First-principles data

Task: estimate the r²SCAN+rVV10 result for SiH(NMe2)3 adsorbed on bare In0.5Ga0.5As(110) (coverage 0.69 per nm², intact) (remark: the alloy is an ordered stand-in).
Answer: shortest bond from adsorbate N to surface In 2.45 Å, largest Δr(Si–N) upon adsorption 0.078 Å and largest Δr(C–N) upon adsorption 0.032 Å